Simulation summary

When KVCl6 (C2/c) is calculated with r2SCAN+rVV10, the net moment is 0.0 μB/atom. When SrSbO<sub>3</sub> (R-3, rhombohedral) is calculated with HSEsol, the net moment is 0.0 μB/atom. We ran r2SCAN on BaBi<sub>2</sub>Si<sub>3</sub>O<sub>9</sub>(TeO<sub>3</sub>) (P2<sub>1</sub>3, cubic) and found that its net moment is 0.0 μB/atom. When As<sub>3</sub>N (R-3m, rhombohedral) is calculated with r2SCAN+rVV10, the net moment is 0.0 μB/atom.